{"formula": "Hf3TaNb2C6", "sg": "P-3m1", "case": "+2.4% biaxial strain in the (11-20) plane, other dimensions held", "xc": "PBE", "mean nearest-neighbor separation [angstrom]": 2.291, "shortest C nearest-neighbour distance [angstrom]": 2.272, "distance from C to its farthest first-shell neighbor [angstrom]": 2.377}
{"formula": "GaAlSc2N4", "sg": "P3m1, no. 156", "case": "-3.6% uniaxial strain along [1-100], other dimensions held", "xc": "PBEsol", "mean nearest-neighbor separation [angstrom]": 1.937, "shortest Ga nearest-neighbour distance [angstrom]": 1.932, "distance from Ga to its farthest first-shell neighbor [angstrom]": 1.979}
{"formula": "Al3PAs2", "sg": "P63mc", "case": "on the lattice of Ga3PAs2", "xc": "PBEsol", "mean nearest-neighbor separation [angstrom]": 2.403, "average distance from the Al site to its 4 nearest neighbors [angstrom]": 2.419}
{"formula": "Li2Na2OSe", "sg": "R-3m, no. 166", "case": "on the lattice of Na2Li2OTe", "xc": "PBEsol", "mean nearest-neighbor separation [angstrom]": 2.518, "average distance from the Se site to its 8 nearest neighbors [angstrom]": 2.835}